DFT results

At the PET-OMAD-S (machine-learned potential) level, Pb3 Se1 Sn2 Te4 (I4/mmm, #139) shows a ΔEf of -0.4 eV per atom. At the TM level, Au2 Ge4 Y3 (C2/m, #12) (remark: doubtful: it includes the strain energy of another functional's geometry) shows a ΔEf of -0.8 eV per atom. At the PBEsol level, Mg2 Ni1 Si1 (P6₃/mmc, #194) shows a ΔEf of -0.3 eV per atom. According to PBEsol, Ag1 Rh2 Zr2 (P4/mbm, #127) has a ΔEf of -0.6 eV per atom.